DFT results

fluorinated monoclinic HfO2(-111), with 18.3 F per nm², C atom (bonded to 3 H and C) of intact adsorbed EtOH, coverage 0.76 per nm²
functional: r2SCAN ΔSCF on r2SCAN+rVV10 geometries
remark: not checked against measurements; the surface is metastable, as it has a lower form; a bond of the surface opens
core-level C 1s binding-energy shift (relative to C bonded to 3 H and C in gaseous EtOH): 0.33 eV
initial-state part of the C 1s shift (relative to C bonded to 3 H and C in gaseous EtOH): 1.40 eV
final-state (screening) part of the C 1s shift (relative to C bonded to 3 H and C in gaseous EtOH): -1.07 eV